DFT results

1. Ti2TaSn intermetallic (Cmcm): optB88-vdW calculated band gap 0.00 eV
2. SScSeY (Cm): rMS-RPBEl density of states within about 0.4 eV of the Fermi level 0.303 states/eV per atom
3. AsP2Sc4Te (Cmmm): MS0 energy of formation -1.45 eV per atom
4. sodium gold selenide (NaAuSe2) (C2/m): PBEsol elastic Debye temperature 163.2 K